Simulation summary

Within rVV10, an atomically thin sheet of monoclinic SnGeBi4S8 (C2/m, No. 12) (layer number N = 1) is found to have a formation enthalpy of -0.44 eV/atom. Li2ZnSi3 (P3m1) was studied in PET-OMat-S (machine-learned potential), where its formation enthalpy equals -0.14 eV/atom. An atomically thin sheet of tetragonal FeTe (layer number N = 1) was studied in PET-OMat-S (machine-learned potential) (remark: doubtful: it includes the strain energy of another functional's geometry), where its formation enthalpy equals -0.06 eV/atom. Sn2CGe (P63mc) was studied in PET-OMat-S (machine-learned potential), where its formation enthalpy equals 0.64 eV/atom. Within DFT (PBEsol), hexagonal Ta3Mn3Sn2 (P-6m2, No. 187) is found to have a formation enthalpy of 0.11 eV/atom. Within r2SCAN+D3(BJ)-ATM, TiZrGeSi3 (C222) is found to have a formation enthalpy of -0.50 eV/atom. Within DFT (PBE), a sheet of Ge8Te5Se3 is found to have a formation enthalpy of -0.09 eV/atom. Within DFT (PBE), LaSiGeTaO8 (I-4m2) (remark: doubtful: it includes the strain energy of another functional's geometry) is found to have a formation enthalpy of -2.55 eV/atom.